DFT results

Formula & Space group & Theory & Remark & Excess enthalpy over a mechanical mixture of Cm V$_{2}$MoO$_{8}$ and Cm Nb$_{2}$MoO$_{8}$ [meV/atom] \\
\hline
NbVMoO$_{8}$ & Cm, No. 8 & hybrid DFT (HSE06) & doubtful: the cell and its end members may not have kept one structure & 14.22 \\